Simulation summary

At the LDA level, LaScTiBiO6 (Pm) (remark: doubtful) shows a mean density of states in a window of roughly ±0.2 eV centred on E_F of 0.043 states/eV per atom.
At the PBE level, NbNiS4 (P-6m2) ((0001) biaxial strain, ε_∥ = +2.4%, ε_⊥ = 0) shows a mean density of states in a window of roughly ±0.2 eV centred on E_F of 0.533 states/eV per atom.